First-principles data

Formula, Space group, System, Functional, Result
Y₂Sc₃N₅ (yttrium scandium nitride), "C2/m, monoclinic", "O substitutional on N (next to 3 Sc and 3 Y), sublattice concentration 1/15", PBEsol, calculated gap between filled and empty levels 0.000 eV
EuGe₂ (europium germanide), "P6/mmm, hexagonal", "(112̄0) face, film 6.6 angstroms in thickness", PBE, mean distance to the nearest neighbour 2.778 Å; distance between the film's outermost nuclei 4.524 Å; shortest distance between two atoms 2.539 Å
AgAl intermetallic, "R3̄m, rhombohedral", "(112̄0) face, film 5.8 angstroms in thickness", optB88-vdW, work function 4.21 eV
Bi₅SbTe₉, "Cm, monoclinic", "2D sheet, 1-layer", PBE0@PBE, electron affinity 3.87 eV